Computed values

When Zr5Sn3N [P63/mcm] is calculated with DFT (r2SCAN), the interband ε2 (0.5 eV) is 34, the interband ε2 (0.75 eV) is 28, the interband ε2 (1 eV) is 23, the interband ε2 (1.25 eV) is 18, the interband ε2 (1.5 eV) is 21 and the interband ε2 (2 eV) is 17.

We ran DFT (r2SCAN) on Hf₂FeNiBi₂ [I4̄2d] and found that its mean Bader basin volume (Hf) is 15.7 Å³, its mean Bader basin volume (Fe) is 16.2 Å³, its mean Bader basin volume (Ni) is 16.5 Å³ and its mean Bader basin volume (Bi) is 26.9 Å³.

We ran DFT (r2SCAN) on NbV₂Sn [P4/mmm] (remark: With all its spins parallel, the crystal lies 58 meV per spin above this order in r2SCAN, which is far more than in the model. So its spins don't follow the model, and none of these values can be relied on) and found that its mean spins with what they induce (V) is 1.28 μB.

We ran r2SCAN+rVV10 on RbK₂TlCl₄ [P2/m] and found that its electrons per atom (filled shells, Tl 6p) is 0.8, its electrons per atom (filled shells, Cl 3p) is 5.7 and its band centre from the valence band top (filled shells, Cl 3p) is -1.32 eV.